DFT results

BaRuZnP, (100) film, about 8 Å thick (on the ordered crystal's own axes), with Os for the outermost Ru / HSE / density of states within about 0.2 eV of the Fermi energy 0.338 states/eV per atom
ZrWN<sub>2</sub> (space group P-6m2), W<sub>i</sub> (q = 0) center, 32-site supercell / r²SCAN / maximum host-atom displacement Δr<sub>max</sub> 1.227 Å
Nb<sub>3</sub>C<sub>2</sub> (space group P4/mbm) / r²SCAN / compression modulus 267 GPa
rhodium tribromide (space group C2/m), freestanding sheet, 1L nanosheet / HISS / calculated lowest direct bandgap 3.672 eV / directionally averaged hole effective mass (harmonic mean) 4.114 m_0
ordered GaTe<sub>0.25</sub>Se<sub>0.75</sub> (space group P6<sub>3</sub>mc) / LAK (remark: doubtful: it includes the strain energy of another functional's geometry) / E<sub>form</sub> -0.60 eV atom⁻¹
orthorhombic perovskite scandium chromite(001) surface, 5.0 Å thin film / HISS (remark: not the ground state) / net spin moment 0.60 μ_B/atom
tetragonal strontium titanium oxide (space group I4/mcm), H<sub>O</sub> center (6-fold site), 1 in every 24 substituted / GGA-PBEsol / energy of substitution 4.00 eV
Y<sub>3</sub>Cu (space group P4/mmm) / r²SCAN / length of lattice vector a 3.488 Å / c-axis length 8.952 Å
CdHg4S2Se3 (space group Cm) / BLYP+D3 (remark: doubtful: it includes the strain energy of another functional's geometry) / Cd<sub>5</sub>S<sub>2</sub>Se<sub>3</sub>–Hg<sub>5</sub>S<sub>2</sub>Se<sub>3</sub> mixing energy (Cm endmembers as reference) -3.785 meV atom⁻¹
Ba<sub>8</sub>Ca(100) surface (space group I4/mmm), 19.1 Å thin film / HSE / WF 2.33 eV
Sr<sub>2</sub>LaAg<sub>6</sub>, slab cut parallel to the (10-10) plane, approximately 14 Å in thickness, {11-20}-oriented in the parent hexagonal frame, cadmium in place of the outermost silver / r²SCAN / density of states within about 0.2 eV of the Fermi energy 0.633 states/eV per atom
MgAl<sub>2</sub>Se<sub>3</sub>S (space group Cm) / GGA-PBEsol (remark: doubtful) / directionally averaged hole effective mass (harmonic mean) 0.696 m_0
BeCu<sub>2</sub>SnS<sub>4</sub> (space group C2) / r²SCAN / length of lattice vector a 7.506 Å / cell length b 10.44 Å / c-axis length 5.306 Å / density 4.329 g/cc / average nearest-neighbor distance 2.208 Å / mean nearest-neighbour (NN) distance of tin for a coordination number of 4 2.428 Å
B2 cobalt aluminide (space group Pm-3m), Au<sub>Al</sub> center, 1 in every 16 substituted / GGA-PBEsol / density of states within about 0.4 eV of the Fermi energy 0.497 states/eV per atom
TiIrAl<sub>5</sub> (space group P4/mmm), v<sub>Al</sub> (q = 0) center (12-fold site), 28-atom cell, chemical potentials of the pure elements / HSE (remark: doubtful: it includes the strain energy of another functional's geometry) / defect formation energy 1.70 eV
MnCo4 (space group I4/m) / MEAM (force field) / elastic stiffness coefficient c<sub>44</sub> 91.21 GPa / isotropic Poisson ratio (VRH) 0.327 / polycrystalline longitudinal sound velocity 5.763 km s⁻¹ / speed of sound (shear waves, polycrystal) 2.921 km s⁻¹ / Debye characteristic temperature from elastic data 436.3 K
MgCr<sub>6</sub>P<sub>4</sub> (space group P-6m2) / PBEsol+DMFT / largest screened d-shell local moment in the paramagnetic phase 0.655 Bohr magnetons / largest instantaneous d-shell moment m<sub>inst</sub> 2.038 Bohr magnetons
YSc<sub>5</sub>P<sub>6</sub>(010) surface (space group C2/m), 5.6 Å thin film / vdW-DF (remark: doubtful: it includes the strain energy of another functional's geometry) / specific surface energy 1.67 J/m^2
ordered Hf<sub>0.5</sub>Zr<sub>0.5</sub>NiGe<sub>2</sub> (space group P4mm), Pt<sub>Ni</sub> center, 1 in every 8 substituted / HSE / energy of substitution -0.34 eV
ordered Ba<sub>0.2</sub>Ca<sub>0.8</sub>Se (space group C2/m) / r²SCAN / volume per atom 28.2 A^3/atom
Y<sub>4</sub>SnSbSe<sub>2</sub> (space group P2/m) / r²SCAN / Debye characteristic temperature from elastic data 295.4 K
Cd<sub>6</sub>SSe<sub>4</sub>Te (space group Cm), S<sub>Se</sub> (q = 0) center (site 1 of 4), 36-site supercell / r²SCAN / mean outward relaxation of the nearest neighbours around the defect -0.086 Å / maximum host-atom displacement Δr<sub>max</sub> 0.095 Å
ZrNb<sub>2</sub>MoS<sub>8</sub> (space group P3m1), Ta<sub>Nb</sub> center (site 1 of 2), 1 in every 6 substituted / HSEsol / maximum atom-resolved spin moment 0.620 Bohr magnetons
HfRh<sub>6</sub>Si<sub>4</sub> (space group P-6m2), Ru<sub>Rh</sub> center (5-fold site), 1 in every 18 substituted / HSE / density of states within about 0.4 eV of the Fermi energy 0.265 states/eV per atom